1. hydroxylated α-cristobalite SiO2(101) (single silanols, 4.9 OH/nm²), surface O atom (bonded to H and Si, and to Hf of the adsorbate; level with the adsorbate-free surface's top heavy atom) beside the adsorbed product of the step O-Hf(C5H5)(NMe2)2* + NH3 → O-Hf(NH2)(NMe2)2* + CpH (earlier: HfCp(NMe2)3 binds at O-H and loses NMe2 as HNMe2), coverage = 0.61/nm2: PBEsol ΔSCF on r2SCAN+rVV10 geometries (remark: its lab check passed, but had no case like this; the product may have lower forms) O 1s BE (vs. E_vac of the adsorbate-free surface, one-point calibration to experiment) 538.86 eV, O 1s chemical shift referenced to the substrate's own O 1s line 0.92 eV
2. hydroxylated α-Al2O3(0001), with 15.3 bridging OH per nm², surface O atom (bonded to H and Al, and to Al of the adsorbate; donating 2 H bonds to O; 0.2 Å above the adsorbate-free surface's top heavy atom) beside the adsorbed product of the step (O)2AlMe* + H2O → (O)2Al(OH)* + CH4 (earlier: AlMe3 monomer binds at O-H and loses Me as CH4, then the grafted group loses Me as CH4 to another O-H), coverage 0.73 per nm²: HSE06 ΔSCF on r2SCAN+rVV10 geometries (remark: its lab check passed, but had no case like this; the product may have lower forms) O 1s BE (vs. E_vac of the adsorbate-free surface, one-point calibration to experiment) 536.32 eV, O 1s chemical shift referenced to the substrate's own O 1s line 2.16 eV
3. HfO2 (amorphous, 6.7 surface OH per nm²), surface O atom (bonded to 3 Hf; 3.9 Å below the adsorbate-free surface's top heavy atom) beside intact adsorbed TaCl5, coverage = 0.84/nm2: HSE06 ΔSCF on r2SCAN+rVV10 geometries (remark: its lab check passed, but had no case like this; one small patch, and a learned potential made the glass; a bond of the surface opens) O 1s BE (vs. E_vac of the adsorbate-free surface, one-point calibration to experiment) 534.20 eV, O 1s chemical shift referenced to the substrate's own O 1s line -0.15 eV
4. InGaZnO4 (amorphous, 6.9 surface OH per nm²), surface O atom (bonded to 2 Zn, and to Al of the adsorbate; 0.2 Å below the adsorbate-free surface's top heavy atom) beside the adsorbed product of the step O-AlCl2* + H2O → O-AlCl(OH)* + HCl (earlier: AlCl3 monomer binds at O-H and loses Cl as HCl), coverage = 0.86/nm2: HSE06 ΔSCF on r2SCAN+rVV10 geometries (remark: its lab check passed, but had no case like this; one small patch, and a learned potential made the glass; the surface is metastable, as it has a lower form; the product may have lower forms) O 1s BE (vs. E_vac of the adsorbate-free surface, one-point calibration to experiment) 534.74 eV, O 1s chemical shift referenced to the substrate's own O 1s line 0.20 eV
5. O-covered Ir(111) (0.25 ML, fcc sites, 2×2), surface O atom (bonded to 3 Ir, and to Mg of the adsorbate; 0.1 Å above the adsorbate-free surface's top heavy atom) beside intact adsorbed MgCp2, coverage = 0.98/nm2: r2SCAN ΔSCF on r2SCAN+rVV10 geometries (remark: its lab check passed, but had no case like this; partly dissociated, with a bond stretched by over 18%) O 1s core-level binding energy relative to E_F (calibrated against one experimental peak) 530.32 eV